DFT results

Calculations on anatase TiO2 with Buckingham (force field) yield a modulus of rigidity (Hill average) of 58.64 GPa, an E_VRH of 158.4 GPa, a total-energy difference E − E_Pbcn of 89.31 meV/atom, a Poisson's ratio (Voigt–Reuss–Hill average) of 0.350, a longitudinal wave velocity of the polycrystalline aggregate of 8.080 km s⁻¹ and a polycrystalline shear wave velocity of 3.878 km s⁻¹. Experiment gives TiO2 (P42/mnm) a Poisson's ratio of 0.28 (296 K, purity 99.6%, sample density 4.01 g/cm3). Experiment gives TiO2 (phase not stated) a shear modulus of 111.5 GPa (ceramic, pore-free), a longitudinal speed of sound of 9.26 km/s (298 K) and a transverse speed of sound of 5.13 km/s (298 K). Experiment gives TiO2 (rutile, P42/mnm) a Young's modulus of 290 GPa.
With MACE-MPA-0 (machine-learned potential), we obtain for PtRu8 (I4/mmm) a modulus of rigidity (Hill average) of 201.2 GPa, an E_VRH of 497.0 GPa, an elastic stiffness c11 of 595.0 GPa, an elastic stiffness c12 of 124.7 GPa, an elastic stiffness c13 of 215.7 GPa and an elastic stiffness c33 of 516.1 GPa.
With PET-OMAD-S (machine-learned potential), we obtain for rhombohedral ordered Mg0.8Zn0.2Se (R3m, no. 160) a modulus of rigidity (Hill average) of 14.12 GPa, an E_VRH of 38.64 GPa, an elastic stiffness c11 of 72.40 GPa, an elastic stiffness c12 of 38.91 GPa, an elastic stiffness c13 of 34.18 GPa and an elastic stiffness c33 of 79.58 GPa.
Calculations on half-Heusler MnPtSn (F-43m) with MACE-MPA-0 (machine-learned potential) yield a modulus of rigidity (Hill average) of 26.79 GPa, an E_VRH of 73.94 GPa, an elastic stiffness c11 of 131.5 GPa, an elastic stiffness c12 of 88.67 GPa, an elastic stiffness c44 of 31.11 GPa and a Poisson's ratio (Voigt–Reuss–Hill average) of 0.380.
Calculations on BaSrCa2Sb2O (I4mm) with SevenNet-l3i5 (machine-learned potential) yield a modulus of rigidity (Hill average) of 19.74 GPa, an E_VRH of 51.15 GPa, an elastic stiffness c11 of 75.04 GPa, an elastic stiffness c12 of 40.51 GPa, an elastic stiffness c13 of 24.48 GPa and an elastic stiffness c33 of 55.88 GPa.
With PET-OMAD-S (machine-learned potential), we obtain for orthorhombic BeHgZn3Te5 (Imm2, no. 44) a modulus of rigidity (Hill average) of 21.85 GPa, an E_VRH of 57.06 GPa, a Poisson's ratio (Voigt–Reuss–Hill average) of 0.306, a longitudinal wave velocity of the polycrystalline aggregate of 3.552 km s⁻¹, a polycrystalline shear wave velocity of 1.878 km s⁻¹ and a Debye temperature from elastic wave velocities of 205.9 K.
With PET-OMat-S+D3(BJ) (machine-learned potential), we obtain for tetragonal Ga4C2SSe (I-4, no. 82) a modulus of rigidity (Hill average) of 64.36 GPa, an E_VRH of 159.4 GPa, an elastic stiffness c11 of 164.0 GPa, an elastic stiffness c12 of 65.05 GPa, an elastic stiffness c13 of 74.58 GPa and an elastic stiffness c33 of 158.6 GPa.
With GGA-PBEsol, we obtain for NaCl-type AgCl a modulus of rigidity (Hill average) of 7.79 GPa, an E_VRH of 22.35 GPa, an elastic stiffness c11 of 78.02 GPa, an elastic stiffness c12 of 46.73 GPa and an elastic stiffness c44 of 4.68 GPa. Measurements on it find a shear modulus of 8.1 GPa (rock salt, 300 K, Hill average of single-crystal constants, ultrasonic pulse), a Young's modulus of 20 GPa, a C11 of 60.1 GPa (single crystal, 293 K, ultrasonic), a C12 of 36 GPa (single crystal, 298 K) and a C44 of 6.2 GPa (295 K).